Computed values

According to r2SCAN meta-GGA, hexagonal niobium tin boride Nb2SnB [P63/mmc] has a mean atomic volume of 16.4 Å³ per atom.

According to r2SCAN, of the electrons alone, rhombohedral thorium nitride Th3N4 [R-3m] has a Δn of 0.078 and a refractive index n of 2.846.

According to r2SCAN meta-GGA, BaOsO3 [Pm-3m] has a maximum local magnetic moment of 0.85 μ_B, a magnetic polarization J of 0.00 T, a Fermi-level spin polarization magnitude of 0.0 % and an energy gain of the FM state over the most stable alternative spin configuration of -5 meV per magnetic atom.

According to the Bethe-Salpeter equation (on r2SCAN's bands, from G0W0's gap), monoclinic MgTi2O2(PO4)2 [P21/c] (gap: G0W0) has a calculated lowest dipole-allowed excitonic transition energy (using the G_0W_0 gap) of 4.97 eV.

According to r2SCAN with independent particles and rev-vdW-DF2's gap, hexagonal sodium tin nitride NaSnN [P63mc] has an ion-clamped dielectric constant within the independent-particle approximation (IPA) of 8.59 and a polarization-dependent absorption edge shift of 0.40 eV.

According to r2SCAN+rVV10, hexagonal cesium sodium oxide Cs3NaO [P63/mmc] has a net magnetic moment μ of 0.00 μB per atom.

According to r2SCAN meta-GGA, tetragonal actinium platinum oxide Ac2PtO2 [I4/mmm] has an electron effective mass of 0.50 m_0.

At the r2SCAN+D4 level, orthorhombic zirconium chloride ZrCl4 [Imma] shows a D_calc of 2.81 g/cm³ and a decomposition energy (negative if stable) of 77 meV per atom. Experiment gives ZrCl4 (monoclinic, P2/c) a density of 2.8 g/cm³.